[DFT (r2SCAN)] sodium trichlorostannate (NaSnCl3) in #161, (01-12) face: specific surface energy = 0.10 J m-2
[r2SCAN+rVV10] MgZn2BeS4 in #121: total magnetic moment per atom = 0.00 μB/atom
[r2SCAN+U] CdNiPtO4 in P4122: maximum on-site magnetic moment = 1.69 μ_B, Js = 0.00 T, E(lowest non-FM order) − E(FM) = -2 meV per magnetic atom
[Meep, on r2SCAN] FePdSi in #189: WGP ER (λ = 193 nm) = 23.6 dB, wire-grid transmission for the passed polarisation at 193 nm = 28 %
[r2SCAN, for the best-conducting or the mean polarisation] YScTe2 in R-3m (remark: above a zero of ε1 at 2.19 eV that is too damped to count): lowest plasmon excitation energy (polarization-averaged or polarized along the best-conducting direction) = 16.15 eV
[DFT (r2SCAN)] (1 0 1)-oriented Ba3Ag4Ga4 surface in #71: work function = 2.36 eV
[DFT (r2SCAN)] Lu3SnSe2 in Immm, (001) surface: specific surface energy = 0.66 J m-2
[Eliashberg theory (on r2SCAN's linear response, with PBEsol's spin-orbit correction)] IrBe2 in I4/mmm, spin-orbit: if heavy: isotropic Eliashberg Tc = 0.5 K, superconducting transition temperature from anisotropic Eliashberg theory in r2SCAN, including any correction for spin-orbit coupling = 0.6 K, λep = 0.40, logarithmic average phonon frequency ω_log in r2SCAN, including any spin-orbit correction = 27.2 meV, γ (r2SCAN, with SOC correction if any) = 1.95 mJ/(mol K²), clean-limit London penetration depth (r2SCAN, with any spin-orbit correction) = 39 nm
[r2SCAN+rVV10] BaTlBi in #156: bulk modulus B = 32 GPa
[r2SCAN, quasi-harmonic to first order] BeB2S4 in #82: thermal expansion coefficient along the c axis at room temperature calculated with r2SCAN = 3.4 10⁻⁶/K
[DFT (r2SCAN)] Zn5Ga12O2N14 in Pm, (010) surface: specific surface energy = 1.65 J m-2
[DFT (r2SCAN)] LiAlSi7As2 in #164: ΔEf = -0.18 eV atom⁻¹
[DFT (r2SCAN)] In3SnO6 in #146: line resistivity at 8 nm linewidth and 300 K (square cross-section, r2SCAN) = 85.6 μΩ-cm
[DFT (r2SCAN)] (0001)-oriented LiTi8C7O2 surface in #164: work function = 1.44 eV
[DFT (r2SCAN)] K4NaCo12Te12 in #65: total magnetic moment per atom = 0.00 μB/atom
[r2SCAN's bands fitted to HSE06's (with spin-orbit coupling)] LiTaSe2 in #166, temperature: 300, bands: hse06, carriers: holes, doping: 19: HSE06 band gap of the underlying bands, including spin–orbit coupling = 1.04 eV
[HSEsol] LaSb3Te7Se2 in #20: total magnetic moment per atom = 0.00 μB/atom
[DFT (r2SCAN)] (1 0 0)-oriented Li3La3Bi4 surface in #220: specific surface energy = 0.62 J m-2
[DD-r2SCANH with spin-orbit coupling] RbTaS2 in #194: Eg^dir − Eg (DD-r2SCANH) = 0.37 eV
[DFT (r2SCAN)] Pd3TeO6 in #12: shear modulus μ = 55 GPa, Young's modulus (Y) = 146 GPa
[Boltzmann equation in PET-MAD, on a structure that the potential relaxed and DFT didn't] CaNb2O4 in #57, temperature: 300: average phonon thermal conductivity at room temperature from Boltzmann transport with an ML potential = 15.61 W/(m K), κph at room temperature along the most thermally conductive direction, from the BTE using a machine learning potential (MLP) = 22.13 W/(m K), Boltzmann-transport lattice thermal conductivity κl along the poorest-conducting direction at room temperature from a machine-learned force field = 6.84 W/(m K), anisotropy factor κ_lat(max)/κ_lat(min) at room temperature from the BTE with MLIP force constants = 3.23, MLIP-BTE average κ_lat at room temperature with no isotope scattering = 15.77 W/(m K), MLIP-predicted mean relative line width of the phonon modes at room temperature from the Peierls-Boltzmann equation = 0.66 %
[r2SCAN+rVV10] Sn3Te2Se in #62: ΔEf = -0.33 eV atom⁻¹
[DFT (r2SCAN)] SrCu4As3 in #123: total magnetic moment per atom = 0.00 μB/atom
[Boltzmann equation in r2SCAN+U] BaCuO2(O2) in #2 (remark: without scattering by spins): lattice thermal conductivity anisotropy κ_max/κ_min at room temperature (r2SCAN+U, BTE) = 1.54, lattice thermal conductivity along the least conductive direction at room temperature (BTE, r2SCAN+U) = 2.12 W/(m K), Tr(κph)/3 at room temperature from the phonon Boltzmann equation at the r2SCAN+U level = 2.64 W/(m K), mean phonon thermal conductivity κph at room temperature and 50 nm grain size calculated using r2SCAN with a Hubbard U correction = 1.7 W/(m K)
[anisotropic Eliashberg theory in r2SCAN] SrCuAl3 in I4mm: Tc within anisotropic Migdal-Eliashberg theory at the r2SCAN level = 0.0 K
[r2SCAN+rVV10] YInSnTe3 in #156: ΔEf = -0.84 eV atom⁻¹
[r2SCAN+U] (2 1 0)-oriented KTaSb2O6 surface in #205: specific surface energy = 0.75 J m-2
[DFT (r2SCAN)] Ba7Cd2Zn4Hf4O21 in #8: ΔEf = -2.76 eV atom⁻¹
[r2SCAN with the gap of HSE06, with independent particles] Ba4Zr3TiO12 in #123: n_max at 532 nm = 2.16
[r2SCAN+U with independent particles and HSE06's gap, at 633 nm] YMoO3 in #62, gap: HSE06, wavelength: 633, thickness: 200: n at 633 nm (for ħω < direct Eg) = 2.34, optical birefringence at λ = 633 nm (provided ħω is below the direct bandgap) = 0.101
[hybrid DFT (HSE06)] GaAlO3 in #148, temperature: 300: HSE06 lattice thermal conductivity κ_lat in the c direction at room temperature from the phonon Boltzmann equation = 17.14 W/(m K)
[r2SCAN+rVV10] (11-20)-oriented LiSrP surface in #194: specific surface energy = 0.88 J m-2